First-principles data

When Cu8Al (space group I4/mmm) is calculated with HSE06 hybrid DFT, the C33 is 167.1 GPa, the C44 is 81.54 GPa, the Voigt-Reuss-Hill Poisson ratio ν_VRH is 0.320, the longitudinal acoustic velocity (polycrystalline average) is 4.940 km s⁻¹, the transverse acoustic velocity v_T in polycrystalline form is 2.540 km s⁻¹ and the Debye temperature Θ_D from the average sound velocity is 367.7 K.
We ran N12 on TaW7 (space group P4/mmm) and found that its formation energy per atom is -0.05 eV per atom.
When Ta3Mn8Mg (space group P3m1) is calculated with r2SCAN meta-GGA, the near-Fermi-level density of states (DOS, window half-width ≈ 0.4 eV) is 0.856 states/eV per atom, the spin polarisation near the Fermi level is 24.04 % and the highest spin magnetic moment among all atomic sites is 1.961 μ_B.
We ran HSEsol on a 2D form of GaB3N2P2 (ΔL/L_0 = +2% along the in-plane direction orthogonal to a shortest lattice vector, other dimensions clamped) and found that its calculated minimum vertical band gap is 3.087 eV.
We ran r²SCAN+D3(BJ)+SOC on beta-oxygen (space group R-3m) (-1% isotropic strain within the (0001) plane) and found that its magnetization M is 1.00 Bohr magnetons per atom.
When Hf2ZnC (space group Cmcm) is calculated with GGA-PBEsol, the near-Fermi-level density of states (DOS, window half-width ≈ 0.2 eV) is 0.403 states/eV per atom.
When Sc6In2ON (space group P4/mmm) is calculated with GGA-PBEsol, the wavenumber of the lowest-lying optical phonon at the Brillouin zone centre (negative if imaginary) is 109.8 cm-1.
When Ga3InAlN5 (space group R3m) is calculated with GGA-PBEsol, the average electron effective mass is 0.26 mₑ.
We ran HISS on La3Cu2Zn4 (space group C2/m) ([100], [010] shear strain component = +3.6%) and found that its near-Fermi-level density of states (DOS, window half-width ≈ 0.2 eV) is 0.656 states/eV per atom, its elastic strain energy is 1.369 meV per atom and its τ_shear is 0.607 GPa.
When C2H9N11O8 (space group C2/c) (at 2 GPa) is calculated with r²SCAN+D3(BJ) (remark: doubtful: two programs disagree under rVV10), the average electron effective mass is 5.30 mₑ.
When YLu5Ru4Ni2 (space group I4/mmm) is calculated with GGA-PBEsol, the formation energy per atom is -0.41 eV per atom.
When CdSiP2 (space group I-42d) (-2.4% uniaxial strain along [110], other dimensions held) is calculated with GW (G0W0 from r²SCAN), the calculated band-gap energy is 2.01 eV. In the lab, unstrained CdSiP2 (chalcopyrite, I-42d) shows a band gap of 2.2 eV (0 K).